First-principles data

compound & system & method & remark & log10 of the Ru(0001)/SiOCH uptake rate ratio at 150 °C & log10 of the Ru(0001)/SiOCH uptake rate ratio at 250 °C \\
\hline
bare Ru(0001) vs. methylated amorphous SiO$_{2}$ standing in for SiOCH, σ(Si-CH$_{3}$) = 2.8 nm⁻², σ(OH) = 1.4 nm⁻² & initial uptake of (1-ethyl-1,4-cyclohexadiene)(ethylbenzene)ruthenium after the inhibitor (dimethylamino)trimethylsilane (100 Pa; a full layer wherever it stays), p$_{precursor}$ = 10 Pa & transition-state theory on optB88-vdW//r²SCAN+rVV10 (no better than guessing on published processes) & r2SCAN+rVV10 missed its lab check on sticking probabilities; first steps on ideal surfaces, not a film's selectivity; one patch of a glass that a learned potential made; the slab may have a lower form; this approach missed its lab check on selectivity; uptake on Ru(0001) is rough; uptake on SiOCH may be too low & -8.5 & -5.5 \\